First-principles data

PBEsol run on Si: silicon with 1 B added and 2 Si removed, structure 6e43d7 finished: energy relative to the starting structure = -2.78 eV